| Compound | Symmetry | System | Theory | Spin population summed over all Ba atoms [electrons] | Spin population summed over all Cu atoms [electrons] | Spin population summed over all Hf atoms [electrons] | Spin population summed over all O atoms [electrons] |
|---|---|---|---|---|---|---|---|
| monoclinic HfO₂ | P2₁/c, No. 14 | complex of Ba replacing Hf and a Cu interstitial, q = 0, S = 1/2, approximately C1 symmetry | DD-PBE0 on HSE06 geometries | 0.00 | 0.62 | -0.01 | 0.39 |